CaCdNi4O8 (#216) by LDA -> density of states within about 0.4 eV of the Fermi energy 0.594 states/eV per atom, spin polarization near the Fermi level 56.24 %, maximum atom-resolved spin moment 0.639 μB
Au2V3S6Te (P-62m) by WC (remark: doubtful: the average over energy may be far from the value at the Fermi level itself, and can even change the other way) -> density of states within about 0.4 eV of the Fermi energy 0.425 states/eV per atom